DFT results

1. KIrS2 (R-3m): MACE-MPA-0 (machine-learned potential) lowest optical phonon at the zone centre (negative if imaginary) -61.62 cm⁻¹
2. TiSi3C4 (P3m1): r²SCAN electron effective mass 0.91 electron masses
3. Co2AlGe2 (P-3m1): PET-OMat-S (machine-learned potential) elastic constant C44 56.58 GPa, Poisson's ratio (Hill average) 0.298, longitudinal speed of sound in a polycrystal 5.698 km/s, transverse speed of sound in a polycrystal 3.058 km/s, elastic Debye temperature 425.0 K
4. BSi2As (I-42d), under biaxial strain of -0.75% in the (001) plane: HLE17 calculated smallest direct gap 0.857 eV
5. LaLiSTe (R-3m), +1.5% biaxial strain in the (10-10) plane, other dimensions held: GGA-PBEsol lowest optical phonon at the zone centre (negative if imaginary) 51.29 cm⁻¹
6. Mg2CdSe3 (Cmc21): optB88-vdW formation energy -1.10 eV per atom
7. CoNiAs (P-62m): HSE12s (remark: doubtful: the run may have ended in a false, metastable or unconverged electronic or spin state) density of states within about 0.4 eV of the Fermi level 0.261 states/eV per atom
8. Na2SiSeO6 (R3), under biaxial strain of +0.75% in the (11-20) plane: GGA-PBEsol lowest optical phonon at the zone centre (negative if imaginary) 190.5 cm⁻¹, mean electronic relative permittivity 3.310, long-wavelength refractive index (mean over directions) 1.819
9. ordered Mg0.2Cd0.8Se (I-4m2): r2SCAN+D4 (remark: doubtful: it includes the strain energy of another functional's geometry) formation energy -0.88 eV per atom
10. VPtNi (P-6m2): GGA-PBEsol formation energy -0.36 eV per atom
11. half-Heusler ScPtSb: HSE06 formation energy -1.41 eV per atom
12. Zn2SnSiBiAs3 (P1): HISS+SOC calculated band gap 0.78 eV
13. Sn2PtSe6 (P-31m): rev-vdW-DF2 calculated smallest direct gap 0.491 eV
14. EuAgTeF (P4/nmm): HSE06 (remark: doubtful) hole mass (harmonic mean over directions) 0.930 m_e
15. Mg4AgPt3Sb4 (P-43m): PET-OMAD-S (machine-learned potential) bulk modulus 84 GPa
16. Sc2S2Te (Immm), +4.5% biaxial strain in the (100) plane: PBEsol0 calculated smallest direct gap 2.708 eV